Calculated properties

r2SCAN meta-GGA run on (210)-oriented NbCuSi surface [Pnma] finished: electron work function = 4.66 eV
r²SCAN+U run on Cu₂Ti₂O₅ [C2/m] finished: heat of formation = -2.37 eV atom⁻¹
r²SCAN, at 300 K with vibrations run on TbReCo [Cmcm] finished: r2SCAN volume at room temperature including vibrational effects = 17.40 A^3/atom
HSE06 hybrid DFT run on ZnO [P63mc] finished: theoretical E_g = 2.47 eV [lab value: ZnO (phase not stated): band gap 3.37 eV (intrinsic ZnO)]
HSE06+D3 run on GeSbTe₃ [C2/m] finished: volume = 30.9 A^3/atom
r2SCAN meta-GGA run on TaRe₂B [Cmcm] finished: magnetization M = 0.00 μB/atom
an independent-particle absorption spectrum (r²SCAN+rVV10, shifted to HSE06's gap) run on InGaTe₅ [I4̄] finished: E(α = 1 μm⁻¹) = 1.59 eV, zero-frequency birefringence at the independent-particle level = 0.722, difference in optical absorption threshold between polarizations = 0.37 eV, long-wavelength refractive index (IPA) = 3.59, ion-clamped dielectric constant within the independent-particle approximation (IPA) = 12.91, theoretical maximum solar cell efficiency for a film 50 nm thick = 17.7 %
r2SCAN meta-GGA run on Lu5CN4 [P4/nmm] finished: modulus of elasticity in shear = 129 GPa, Young modulus = 311 GPa